AuI (P42/ncm): theory against experiment

### Lattice constant c
| source | value | notes |
|---|---|---|
| r²SCAN+D3 | 14.05 Å | calculated |
| DFT-LDA | 13.93 Å | calculated |
| DFT (PBEsol) | 14.16 Å | calculated |
| revTPSS | 15.02 Å | calculated |
| vdW-DF3-opt2 | 14 Å | calculated |
| r²SCAN+rVV10 | 14.14 Å | calculated |
| SCAN | 14.16 Å | calculated |
| HSE06+D3 | 13.3 Å | calculated |
| PBE0 | 14.31 Å | calculated |
| vdW-DF-cx | 14.1 Å | calculated |
| revPBE+D3 | 13.59 Å | calculated |
| r2SCAN meta-GGA | 14.41 Å | calculated |
| PBE+D3(BJ) | 13.78 Å | calculated |
| DFT (PBE) | 14.66 Å | calculated |
| experiment | 13.73 Å | AuI type, tetragonal |